Calculations on In substituting for Al in Ca2Al2Se5 (P-3m1) (1 in 8) with HSE06+D3(BJ) (remark: doubtful: it includes the strain energy of another functional's geometry) yield a substitutional energy of 0.67 eV.